Compound; Space group; System; Theory; Remark; Mean radial displacement of the defect's first coordination shell (positive outward) [Å]; Largest displacement of a host atom [Å]
NbCr4Ga; F-43m; neutral Cr-on-Ga antisite, 24-atom cell; DFT (r2SCAN); -; 0.010; 0.016
As1 In6 N5; Cm; neutral nitrogen vacancy (V_N) (site 2 of 3), 36-atom cell; DFT (r2SCAN); -; -0.023; 0.225
ordered In₀.₅Al₀.₅Sb; P4̄m2; neutral antimony-on-aluminum antisite (Sb_Al), 32-atom cell; DFT (r2SCAN); -; 0.267; 0.268
Fe4 Hf1 Pd1; F4̄3m; neutral hafnium-on-iron antisite (Hf_Fe), 24-atom cell; DFT (r2SCAN); -; 0.070; 0.115
Na2H4AlO4Cl; P4/nmm; neutral Al-on-Na antisite, 48-atom cell; DFT (r2SCAN); doubtful: the cell's symmetry or starting geometry may have kept it from a lower structure; -0.482; 0.672
Al1 Hf6 Mo1; C2/m; neutral hafnium-on-aluminum antisite (Hf_Al), 32-atom cell; DFT (r2SCAN); -; 0.033; 0.061
Co1 Mo1 Pt14; P4/mmm; neutral molybdenum-on-platinum antisite (Mo_Pt) (site 5 of 5), 32-atom cell; DFT (r2SCAN); -; -0.032; 0.093
ordered Sn₀.₈Ge₀.₂S₀.₉Se₀.₁; P1; neutral sulfur-on-tin antisite (S_Sn) (site 5 of 8), 40-atom cell; DFT-PBEsol; -; 0.018; 0.329
Bi1 C4 Y8; C2/m; neutral yttrium vacancy (V_Y) (site 4 of 4), 26-atom cell; DFT (r2SCAN); -; 0.188; 0.316
In7 P2 Sb5; P1; neutral antimony vacancy (V_Sb) (site 4 of 5), 28-atom cell; DFT (r2SCAN); -; -0.268; 0.758
Se1 Si3 Te4 Y8; R3̄m; neutral yttrium vacancy (V_Y) (next to 3 Si and 3 Te), 32-atom cell; DFT (r2SCAN); -; -0.028; 0.110
Mg3Cu8In; Cm; neutral Mg vacancy (next to 12 Cu, 1 In and 3 Mg), 36-atom cell; DFT-PBEsol; -; -0.032; 0.280
MgSc2In; Fm-3m; neutral Mg-on-Sc antisite, 32-atom cell; DFT (r2SCAN); -; -0.008; 0.032
Co5 Rh1 Ti2; I4/mmm; neutral cobalt-on-titanium antisite (Co_Ti), 32-atom cell; DFT (r2SCAN); -; -0.048; 0.078
Ga2Al5Sb7; I-4m2; neutral Sb vacancy (site 1 of 4), 28-atom cell; DFT (r2SCAN); -; -0.240; 1.137
Ni3 Si1; I4/mmm; neutral nickel vacancy (V_Ni) (site 1 of 3), 32-atom cell; DFT (r2SCAN); -; -0.041; 0.140